compound	space group	theory	cell volume per atom [Å^3/atom]
Au₂C₃I	R3̄m, no. 166	SevenNet-l3i5 (machine-learned potential)	16